Calculated properties

Compound & System & Theory & Remark & ¹⁷O quadrupolar coupling constant C_Q [MHz] & EFG tensor asymmetry \\
\hline
amorphous-phase InGaZnO4 & O atom (bonded to 1 In, 1 Ga and 2 Zn; 3.25 Å from the defect) at interstitial H (charge -1; as a hydroxyl; nearest metals In at 2.5 Å, Ga at 2.6 Å, Ga at 2.7 Å, In at 2.8 Å and Ga at 2.9 Å) & r2SCAN & such values missed their lab check; a learned potential made the glass; metals trap two of the electrons, and in HSE06 such forms are almost never as stable as charge +1 & 2.43 & 0.26 \\